{"formula": "FeTa2O6", "sg": "P42/mnm", "xc": "r2SCAN", "formation energy from the elements [eV per atom]": -2.74}
{"formula": "FeCo8", "sg": "I4/mmm", "xc": "r2SCAN+rVV10", "bulk elastic modulus [GPa]": 212}
{"formula": "La2B4O9", "sg": "P-1", "xc": "an optimally tuned hybrid (PBE-based)", "tuned SR EXX fraction [%]": 29.5, "quadratic spread of the Wannier function used to tune the functional [Å²]": 1.32}
{"formula": "ordered Ta1.5Nb0.5Se", "sg": "P4mm", "xc": "r2SCAN+D4", "mean atomic volume [Å^3/atom]": 19.1}
{"formula": "NiS2O6F2", "sg": "P-3", "case": "(0001) surface", "xc": "r2SCAN+U+rVV10", "ΔE_ads of H2O [eV]": -0.14}
{"formula": "Br3NbSe", "sg": "P2/c", "case": "start: HSE06", "xc": "G₀W₀@HSE06", "min. Eg^dir (G0W0, HSE06 start) [eV]": 2.34, "Eg^dir − Eg (HSE06+G0W0) [eV]": 0.12}
{"formula": "AgGaSeTe", "sg": "Cc", "xc": "derived from a search for surface states (r2SCAN)", "remark": "may differ on a face or cut of like energy", "bulk bandgap retention at the surface with a semilocal functional [%]": 100}
{"formula": "Hg2ZnS3", "sg": "Cc", "xc": "r2SCAN+rVV10", "rigidity modulus [GPa]": 19, "E-modulus [GPa]": 52}
{"formula": "In2S3", "sg": "I41/amd", "xc": "r2SCAN, averaged at 300 K, over all directions", "⟨mh*⟩ [m_0]": 1.58}
{"formula": "Cu5Ga7Sc", "sg": "Imm2", "xc": "r2SCAN", "mean atomic volume [Å^3/atom]": 14.3}
{"formula": "PbBi12O20", "sg": "I23", "xc": "HSE06", "calculated Eg^dir [eV]": 3.11}
{"formula": "C4CaCr4", "sg": "I4/m", "xc": "r2SCAN", "formation energy from the elements [eV per atom]": -0.07}
{"formula": "Ba2SrB18", "sg": "P4/mmm", "case": "(113) surface", "xc": "the study of adsorption in HSE06 (starting from r2SCAN's structures)", "adsorption energy E_ads of O at the HSE06 level [eV]": -1.59, "adsorption energy E_ads of S at the HSE06 level [eV]": -1.75, "E_ads(O) − E_ads(S) (HSE06) [eV]": 0.16}
{"formula": "SiWZr", "sg": "Pnma", "case": "(210) face", "xc": "PBEsol", "γ_surf [J/m^2]": 2.44}
{"formula": "AlBi6O36Y17", "sg": "P1", "case": "(001) face", "xc": "r2SCAN", "γ_surf [J/m^2]": 0.89}
{"formula": "Bi3VO7", "sg": "P-1", "xc": "r2SCAN", "theoretical density [g/cc]": 7.63, "energy relative to competing phases [meV/atom]": -18, "crystal binding energy relative to isolated atoms [eV per atom]": 4.62}
{"formula": "Gd4S12Si3", "sg": "P21/c", "xc": "r2SCAN", "remark": "the magnetic order is undecided", "net magnetization [μB per atom]": 0.74}
{"formula": "HfSnO4", "sg": "P2/c", "xc": "PBE0", "net magnetization [μB per atom]": 0.00}
{"formula": "Pt2Bi3Sb", "sg": "P21", "case": "(100) surface", "xc": "RPBE", "adsorption energy of atomic hydrogen at the GGA-RPBE level [eV]": 0.14}
{"formula": "N3TaZn2", "sg": "Cmc21", "xc": "HSE06 with spin-orbit coupling where it matters, over all directions", "electron effective mass [m_0]": 0.79}
{"formula": "FeNZr3", "sg": "Cmcm", "case": "(023) face", "xc": "r2SCAN", "WF [eV]": 3.82}
{"formula": "La36O72SbW5", "sg": "P-1", "xc": "PBEsol", "net magnetization [μB per atom]": 0.00}
{"formula": "SeTe2Zn3", "sg": "Cc", "xc": "r2SCAN", "theoretical density [g/cc]": 5.53, "energy relative to competing phases [meV/atom]": 14, "crystal binding energy relative to isolated atoms [eV per atom]": 2.56}
{"formula": "Ba4OP2", "sg": "Cmce", "xc": "r2SCAN+rVV10", "theoretical density [g/cc]": 4.73, "energy relative to competing phases [meV/atom]": -14, "crystal binding energy relative to isolated atoms [eV per atom]": 4.41}
{"formula": "AlCd5Sc6", "sg": "Cmmm", "xc": "r2SCAN", "mean atomic volume [Å^3/atom]": 21.4}
{"formula": "LuVO3", "sg": "Pnma", "case": "(100) surface", "xc": "r2SCAN+U", "γ_surf [J/m^2]": 1.59}
{"formula": "Ba2Se3Zn", "sg": "Pnma", "xc": "HSE06", "calculated Eg^dir [eV]": 2.65, "calculated E_gap with SO coupling [eV]": 2.51}
{"formula": "Al5Ca2Rh3", "sg": "Ibam", "case": "(011) face", "xc": "r2SCAN", "γ_surf [J/m^2]": 1.25}
{"formula": "ordered Ta0.5Nb0.5", "sg": "Cmmm", "xc": "r2SCAN+rVV10", "theoretical density [g/cc]": 12.71, "energy relative to competing phases [meV/atom]": 8, "crystal binding energy relative to isolated atoms [eV per atom]": 7.55, "DOS at the Fermi level [per eV per atom]": 1.33}
{"formula": "CoO2Ra", "sg": "Cmcm", "xc": "r2SCAN", "theoretical density [g/cc]": 7.89, "energy relative to competing phases [meV/atom]": -45, "crystal binding energy relative to isolated atoms [eV per atom]": 4.92}
{"formula": "Bi7O18Ta3", "sg": "P1", "case": "lithium interstitial (Li_i)", "xc": "the study of a defect (r2SCAN, against HSE06's band edges, with one trapped carrier's self-interaction removed)", "defect formation energy E_f (EF at midgap, most favorable chemical potentials) [eV]": 0.52, "interstitial E_f at EF = Eg/2 (elemental chemical potential) [eV]": -2.01}
{"formula": "LiP2Se6V", "sg": "C2", "xc": "r2SCAN+rVV10", "interlayer slip barrier per unit area [meV/Å^2]": 1.30, "interlayer slip barrier (harder-to-shear interface if there are two) [meV/Å^2]": 1.30}